Simulation summary

Calculations on thermal ALD of Ir on Ir(211) from Ir(MeCp)(cod), then O2 (doses: 10 Pa for 2 s then 100 Pa for 10 s, with 5 s purges, cod: 1,5-cyclooctadiene) with a mean-field microkinetic model on r2SCAN+rVV10//rev-vdW-DF2 (worse than guessing on published processes) (remark: this model missed its lab check; every site acts as a step edge in the model; the precursor already loosens a ligand as it lands; the model has no sink for the precursor's carbon, so any that stays limits growth; no growth of Ir, with solid C favoured; that may be false, as this functional puts deposition too far uphill) yield a net GPC (Ir, 100 °C) of 0.00 atoms/nm².